DFT results

K$_{4}$NaTa$_{5}$O$_{15}$ (No. 25), (051) surface plane / DFT-r2SCAN (remark: may be polar) / γ$_{surf}$ 1.38 J m-2